Computed values

## LaRh2O6 (space group P-31m, trigonal), -2.4% biaxial strain in the (10-10) plane
HSE06 results
calculated band gap: 0.00 eV

## FeCo2Ni2 (space group R3m, rhombohedral), +1.5% biaxial strain in the (0001) plane
PBEsol results
lattice constant a: 2.487 Å
lattice constant c: 30.13 Å
density: 8.986 g/cm³
mean distance to the nearest neighbour: 2.461 Å
shortest distance from Fe to its first shell of neighbours: 2.477 Å
longest distance from Fe to its first shell of neighbours: 2.497 Å

## C8H12 (space group C2/c, monoclinic), at 2 GPa
TASK results
mean electron effective mass: 1.25 m_e

## CsRbNaAs (space group P63mc, hexagonal), at 2 GPa
PBEsol results
calculated smallest direct gap: 0.505 eV

## HfPt3Se6Te2 (space group P3m1, trigonal)
r²SCAN+D3(BJ) results
formation energy: -0.70 eV/atom

## BaZnO2 (space group P3121, trigonal), +1% uniaxial strain along [0001]
HSE06 results
mean transverse strain: -0.332 %

## InSbSeTe2 (space group R3m, rhombohedral)
PET-OMAD-S+D3(BJ) (machine-learned potential) results
lowest optical phonon at the zone centre (negative if imaginary): 50.76 cm⁻¹

## Mg2ZnAs2 (space group Ibam, orthorhombic), +3% uniaxial strain along [001], other dimensions held
HSE06 results
remark: doubtful: the gap is so narrow that the bands may be crossed or inverted
calculated smallest direct gap: 0.148 eV

## Pt5NiGe3 (space group Amm2, orthorhombic), at 9 GPa
r2SCAN results
lattice constant a: 3.508 Å
lattice constant b: 11.37 Å
lattice constant c: 6.459 Å
density: 16.13 g/cm³
mean distance to the nearest neighbour: 2.430 Å
shortest distance from Ge to its first shell of neighbours: 2.355 Å

## C4H5IN2O (space group P-1), at 4 GPa
HSE06+D3(BJ) results
remark: doubtful
mean electron effective mass: 1.78 m_e

## Nb3Ru2Mo3 (space group Immm)
HSE06 results
formation energy: -0.06 eV/atom

## AgCa2GaTe4 (space group I-42m)
SevenNet-0 (machine-learned potential) results
formation energy: -0.84 eV/atom

## HfRh5 (space group Cmmm, orthorhombic), +1.5% biaxial strain in the (100) plane
r2SCAN results
density of states within about 0.2 eV of the Fermi level: 1.071 states/eV per atom
mean in-plane stress, positive in tension: 4.931 GPa

## Nb2SN (space group P63/mmc, hexagonal)
PET-OMat-S (machine-learned potential) results
lowest optical phonon at the zone centre (negative if imaginary): 77.40 cm⁻¹

## Zn3CuSe4 (space group P-43m, cubic)
LDA results
formation energy: -0.49 eV/atom

## PdCl2 (space group Pa-3, cubic)
PET-OMAD-S (machine-learned potential) results
remark: doubtful: the cell is unstable against strain in DFT
bulk modulus: 88 GPa